Computed values

formula  space group  theory  ΔHf [eV per atom]
SnGeTe3  P21/c  r2SCAN meta-GGA  -0.12
LiPd6As  I4/mmm  r2SCAN meta-GGA  -0.35
Mg4CdSe5  R3m  r2SCAN+rVV10  -1.30
Rb3GdBr6  C2/c  r2SCAN meta-GGA  -2.10
Ba7CaW8N24  P1  HSE06 hybrid DFT  -0.58
Hf2GeSiO8  I-4  HSE06 hybrid DFT  -2.95
MgFeGe  P4/nmm  r2SCAN meta-GGA  -0.17
MnPt7Ge2  I4/mmm  r2SCAN meta-GGA  -0.46
Sr7Mg16PtO24  Fmm2  PBE0  -2.60
Ga12Si36C36PN11  Cm  r2SCAN meta-GGA  -0.36
Ba7Sr8PrO16  R-3m  r2SCAN0  -2.83
In2Ta2NbS6  P-62m  r2SCAN+rVV10  -1.08
RbNaHg4  P6/mmm  r2SCAN+rVV10  -0.27
Dy-123 (Ba2DyCu3O7)  -  r2SCAN meta-GGA  -2.07
ZnAl2Se2S2  C2  r2SCAN+rVV10  -1.08
Tl2Pd3S4  Fmmm  r2SCAN+rVV10  -0.44